{"compound": "TaNbTe8", "space_group": "P422", "method": "PBE", "formation energy from the elements [eV per atom]": -0.3}
{"compound": "Cd4S3Te", "space_group": "Pmm2", "method": "PBEsol", "formation energy from the elements [eV per atom]": -0.6}
{"compound": "hexagonal CsCaBr3", "space_group": "#194", "method": "r2SCAN+D3(BJ)", "remark": "doubtful: it includes the strain energy of another functional's geometry", "formation energy from the elements [eV per atom]": -2.4}
{"compound": "monoclinic Na5InSe2S2", "space_group": "#4", "method": "vdW-DF-cx", "formation energy from the elements [eV per atom]": -1.1}